Calculated properties

crystal; symmetry; system; functional; remark; result
CdCuO2; #160; uniaxially strained by +0.5% along [0001]; DFT-LDA; -; computed bandgap energy 0.0 eV
PdFePt2Ni4; #47; -; PET-OMat-S (machine-learned potential); without LO-TO splitting; highest Γ-point phonon frequency 247 1/cm
hafnium monophosphide (HfP); #225; -; PET-OMAD-S (machine-learned potential); -; B_0 154 GPa
HgCePd; #189; -; DFT-LDA; -; "average DOS within approximately ±0.2 eV of the Fermi level 2.644 states/eV per atom; DOS spin polarization near E_F 51.76 %; largest atomic spin magnetic moment 0.400 Bohr magnetons"
lead(II) hydride (PbH2); #225; -; r2SCAN meta-GGA; doubtful; average DOS within approximately ±0.2 eV of the Fermi level 0.116 states/eV per atom
Cu3In2GaO6; #164; -; MACE-MPA-0 (machine-learned potential); -; B_0 123 GPa
HfSiC2; #186; -; PET-OMAD-S (machine-learned potential); -; softest optical mode frequency at q = 0 (negative if unstable) 44.97 1/cm
ZrSnS4; #65; -; r2SCAN meta-GGA; -; average DOS within approximately ±0.2 eV of the Fermi level 0.040 states/eV per atom